With r²SCAN, we obtain for cadmium diarsenide (space group I4₁22) a B_0 of 45 GPa.
Calculations on AsC₂Hf₄S (space group P-6m2) with MACE-MPA-0 (machine-learned potential) yield a B_0 of 172 GPa.